Simulation summary

O₃TiZn (space group Pm3̄m, cubic)
functional: PBEsol
remark: doubtful
density of states N(E) averaged over approximately EF ± 0.2 eV: 0.101 states/eV per atom

MoTi (space group Pm3̄m, cubic)
functional: optB88-vdW
density of states N(E) averaged over approximately EF ± 0.2 eV: 1.747 states/eV per atom
energy relative to the Cmmm phase: 39.72 meV atom⁻¹

PdAu7 (space group Cmmm), -3% uniaxial strain along [100]
functional: PBE
density of states N(E) averaged over approximately EF ± 0.2 eV: 0.323 states/eV per atom

Fe (space group Fm-3m)
functional: LDA
remark: doubtful
density of states N(E) averaged over approximately EF ± 0.2 eV: 1.569 states/eV per atom
avg. Fermi velocity vF: 3.865 10⁵ m/s
polycrystalline shear modulus in the Voigt-Reuss-Hill approximation: 205.4 GPa
modulus of elasticity (Hill average): 515.2 GPa
elastic stiffness coefficient c11: 518.3 GPa
elastic stiffness coefficient c12: 264.2 GPa
experimental value: Fe (Im-3m): shear modulus 80 GPa (average value for common material); Fe (bcc, Im-3m): Young's modulus 211 GPa

CN₃Nb₄ (space group Pmm2, orthorhombic), external pressure of 6 GPa
functional: PBE
density of states N(E) averaged over approximately EF ± 0.2 eV: 0.382 states/eV per atom

NiPt₂Ru (space group P4/mmm, tetragonal)
functional: WC
density of states N(E) averaged over approximately EF ± 0.2 eV: 1.552 states/eV per atom
avg. Fermi velocity vF: 2.955 10⁵ m/s

SnTe₄Zn₃ (space group P4/mmm, tetragonal)
functional: r2SCAN
density of states N(E) averaged over approximately EF ± 0.2 eV: 0.268 states/eV per atom

Ag₂BiHg (space group F4̄3m, cubic)
functional: PBEsol
density of states N(E) averaged over approximately EF ± 0.2 eV: 0.597 states/eV per atom
avg. Fermi velocity vF: 7.709 10⁵ m/s